{"compound": "15R-SiC", "space_group": "R3m", "system": "silicon-site vanadium (site 5 of 5), 1/35 substitution", "method": "LDA", "computed largest eigenvalue gap in the neighborhood of the Fermi level [eV]": 1.380, "computed energy separation between the highest filled and lowest empty states [eV]": 0.000, "experiment": "undoped SiC (15R, R3m): band gap 2.9 eV (300 K)"}
{"compound": "orthorhombic niobium nickel silicide (NbNiSi)", "space_group": "Pnma", "method": "HISS", "computed band-gap energy [eV]": 0.0}
{"compound": "monoclinic hafnium platinum germanide (Hf₂PtGe₂)", "space_group": "C2/m", "method": "HSE", "computed band-gap energy [eV]": 0.0}
{"compound": "trigonal WCo₄Al intermetallic", "space_group": "P3̄m1", "method": "MACE-MPA-0 (machine-learned potential)", "second-order elastic constant C44 [GPa]": 59.50, "Hill-averaged Poisson ratio": 0.334, "polycrystalline longitudinal elastic wave velocity v_l [km/s]": 5.358, "isotropic aggregate V_S [km/s]": 2.676, "Debye temperature from elastic wave velocities [K]": 391.5}
{"compound": "rhombohedral Mg₂Hf₂Pt₃ intermetallic", "space_group": "R3̄m", "method": "GGA-PBEsol", "B_0 [GPa]": 124}
{"compound": "(010) orthorhombic BaAu₂GeTe₄ surface", "space_group": "I222", "system": "thickness t = 11.9 Å", "method": "GGA-PBEsol", "γ_surf [J/m²]": 0.2}
{"compound": "Ti2CF2", "space_group": "P-3m1", "system": "sheet, 1 layer", "method": "rVV10", "energy of cleavage [J/m²]": 0.4}
{"compound": "(100) tetragonal NaZnAsO₄ surface", "space_group": "I4̄", "system": "thickness t = 12.8 Å", "method": "GGA-PBEsol", "γ_surf [J/m²]": 0.6}